DFT results

Crystal & System & Functional & Remark & Result \\
\hline
a-SiO$_2$/a-InGaZnO$_4$ stack & O atom (bonded to 1 H at 0.96 Å, 2 Zn at 2.07 to 2.16 Å and 1 In at 2.32 Å; bonded to the added H; 2.7 Å into the amorphous InGaZnO4 from the interface) at an O vacancy with added H (charge +3; 3.0 Å into the amorphous InGaZnO4 from the interface) in a stack & PBEsol ΔSCF on HSE06 geometries & atoms' shifts narrowly missed their lab check; one small model of the interface; includes a wider rearrangement of the stack; an unsure alignment; atoms move off their sites; the passivant doesn't stay bonded at the defect & core-level O 1s binding-energy shift (relative to the mean line inside the amorphous InGaZnO4 without the defect) 1.77 eV; initial-state part of the O 1s shift (relative to the mean line inside the amorphous InGaZnO4 without the defect) 1.10 eV; final-state (screening) part of the O 1s shift (relative to the mean line inside the amorphous InGaZnO4 without the defect) 0.67 eV \\
the reaction (Cp)* + O* → cyclo[CCHCHCHCH]* + OH* on Cu(111) & - & harmonic transition-state theory on r²SCAN+rVV10//rev-vdW-DF2 & the same calculation in rev-vdW-DF2 missed its lab check on barriers & log10 of the forward rate constant in s⁻¹ (200 °C, per site at unit coverages) 1.6; log10 of the forward rate constant in s⁻¹ (300 °C, per site at unit coverages) 3.5; log10 of the forward rate constant in s⁻¹ (400 °C, per site at unit coverages) 4.9; log10 of the backward rate constant in s⁻¹ (300 °C, per site at unit coverages) 8.4 \\